When InB3O6 (Ibam) is calculated with r²SCAN, the mean Bader atomic volume of indium is 11.6 Å³, the mean Bader atomic volume of boron is 1.3 Å³ and the mean Bader atomic volume of oxygen is 12.8 Å³.
When Pt7HfCa2As3 (I-4m2) is calculated with r²SCAN, the electronic density of states at the Fermi level N(E_F) is 0.29 per eV per atom.
When Bi2Sn2Hg (P4/mbm) is calculated with r2SCAN+rVV10, the E_form is 0.15 eV/atom.
When Pt (P63/mmc) is calculated with r²SCAN, the ε_2 at 0.5 eV excluding the intraband (Drude) term is 207, the ε_2 at 0.75 eV excluding the intraband (Drude) term is 84, the ε_2 at 1 eV excluding the intraband (Drude) term is 52, the ε_2 at 1.25 eV excluding the intraband (Drude) term is 36, the ε_2 at 1.5 eV excluding the intraband (Drude) term is 27 and the ε_2 at 2 eV excluding the intraband (Drude) term is 19.
When AlGa3Zn4La2 (P-4m2) is calculated with r²SCAN, the Ga 4s PDOS per atom integrated over occupied states is 1.3, the band center ε_4s − E_F of occupied Ga states is -6.51 eV, the Ga 4p PDOS per atom integrated over occupied states is 2.8, the band center ε_4p − E_F of occupied Ga states is -2.55 eV, the Al 3p PDOS per atom integrated over occupied states is 2.5 and the band center ε_3p − E_F of occupied Al states is -3.01 eV.
When ZrPbK2Te4 (P2/m) is calculated with r2SCAN shifted to the HSE06 gap + SOC, the refractive index at 589 nm for light polarized at 4° to a is 2.52, the refractive index for 589 nm light polarised parallel to the b-axis is 3.14 and the n(589 nm) nearly ⊥ ab is 3.14.
When AgH3F6 (P-1) is calculated with r2SCAN+rVV10 shifted to the HSE06 gap, the principal refractive index at 589 nm (axis inclined 11° to c) is 1.63, the refractive index at 589 nm for light polarized at 39° to a is 1.94 and the refractive index n at 29° from [010] (λ = 589 nm) is 2.28.
When NiKAsO4 (R-3) is calculated with r2SCAN+U, the incompressibility is 69 GPa.
We ran r²SCAN on InSr (Pmma) and found that its hyperbolic bandwidth is 0.03 eV and its mean ε2 over 800–2500 nm (interband only, no Drude term) is 30.
We ran r²SCAN on Cu3ScSi2 (Immm) and found that its electronic density of states at the Fermi level N(E_F) is 0.28 per eV per atom.
When MgNi4Au (F-43m) is calculated with r²SCAN, the calculated band gap E_g is 0.00 eV.
When Au2SrSi2 (I4/mmm) is calculated with r²SCAN, the optical reflectivity R at 450 nm is 59 %, the optical reflectivity R at 550 nm is 59 %, the optical reflectivity R at 633 nm is 62 % and the optical reflectivity R at 650 nm is 63 %.
We ran r2SCAN shifted to the HSE06 gap + SOC on Pb2CdMgCs4 (C2/m) and found that its calculated absorption onset energy minus bandgap is 0.36 eV, its E_onset (direct absorption, α = 10/μm) is 1.17 eV, its linear absorption coefficient (direct transitions, 589 nm) is 51 per μm and its ideal solar cell efficiency for a 0.5 μm thick absorber with direct absorption only is 7.2 %.
When MnPd14Au (P4/mmm) is calculated with r²SCAN, the DOS at the Fermi level (SOC included) is 1.20 per eV per atom.
We ran r2SCAN shifted to the HSE06 gap on Be3(PO4)2 (C2/c) and found that its E_onset (direct absorption, α = 1/μm) is 9.14 eV, its calculated absorption onset energy minus bandgap is 0.53 eV, its E_onset (direct absorption, α = 10/μm) is 10.15 eV, its linear absorption coefficient (direct transitions, 589 nm) is 0.00 per μm and its ideal solar cell efficiency for a 0.5 μm thick absorber with direct absorption only is 0.0 %.
We ran HSE on Rb2ZnCo3F12 (P-1) and found that its calculated smallest valence-to-conduction band separation at the same k-point is 1.59 eV.
We ran r²SCAN on Pd4Mg4La3 (Immm) and found that its abs. cross section per particle volume (small sphere in water, 400–700 nm) is 23 μm²/μm³ and its abs. cross section per particle volume (small sphere in water, 700–1350 nm) is 5.0 μm²/μm³.
When RuAsTe (P21) is calculated with r²SCAN, the E_form is -0.39 eV/atom.
We ran r²SCAN on ZrCuLuS4 (Imma) and found that its magnitude of C_Q(Cu) is 3.98 MHz, its Cu NQR frequency ν_NQR (highest line) is 2.27 MHz, its V_zz(Zr) is -3.22 ×10²¹ V/m², its (V_xx − V_yy)/V_zz at the Zr site is 0.56, its magnitude of C_Q(Zr) is 13.7 MHz and its Zr NQR frequency ν_NQR (highest line) is 3.90 MHz.
We ran r²SCAN on Ni3MgSc2 (P4/mmm) and found that its average Bader charge of Sc is 1.48 e, its average Bader charge of Mg is 1.55 e and its average Bader charge of Ni is -1.50 e.
When Sc4NiRh2Ga (R-3m) is calculated with r²SCAN, the ε_2 at 3 eV excluding the intraband (Drude) term is 10 and the ε_2 at 5 eV excluding the intraband (Drude) term is 12.
When Mo3Na2Te3O16 (C2) is calculated with r²SCAN, the electron effective mass at 16° from the normal to the bc plane is 14 m₀, the effective electron mass at 16° to the c direction is 18 m₀ and the electron effective mass along b is 43 m₀.
We ran r²SCAN on BaNi2Sn (Pmmn) and found that its net spin magnetic moment including spin–orbit interaction is 0.19 μB per formula unit.
When Cs2RhO3 (Cmcm) is calculated with r2SCAN+rVV10, the V/N is 26.7 Å³ per atom.
When Ru3LaBa4O12 (Cm) is calculated with r²SCAN, the theoretical density is 6.45 g cm⁻³.
We ran r²SCAN on Ag4Y3Sr (P4/mmm) (remark: metallic, and in good metals electrons carry most of the heat) and found that its bulk-to-shear modulus ratio is 2.41, its speed of longitudinal sound waves is 3.76 km/s, its speed of sound (transverse waves) is 1.94 km/s, its average sound velocity is 2.17 km/s, its θ_D is 221 K and its minimum lattice thermal conductivity κ_min is 0.50 W/(m K).
When C4H8B8N2 (C2/c) is calculated with r2SCAN+rVV10, the E_form is 0.03 eV/atom.
We ran r²SCAN on Fe7Cr (I4/mmm) and found that its CIELAB lightness L* is 82, its CIELAB red-green coordinate a* is 0.00, its b* is 5 and its CIELAB chroma is 5.
We ran r2SCAN+rVV10 shifted to the HSE06 gap on HfPbNa2Cl8 (P2/m) and found that its E_onset (direct absorption, α = 1/μm) is 3.61 eV, its calculated absorption onset energy minus bandgap is 0.04 eV, its E_onset (direct absorption, α = 10/μm) is 5.23 eV, its linear absorption coefficient (direct transitions, 589 nm) is 0.00 per μm and its ideal solar cell efficiency for a 0.5 μm thick absorber with direct absorption only is 0.8 %.
We ran r²SCAN on Y5Lu3O12 (P1) and found that its calculated band gap E_g is 4.42 eV.
We ran r²SCAN on BiLaCa2O6 (R-3) and found that its splitting of the top two valence bands is 0.00 eV.
When SnZr3C (Cmcm) is calculated with r²SCAN, the ε_1 at 633 nm is 4.4 and the absorptive part ε_2 of the complex permittivity for 633 nm light is 15.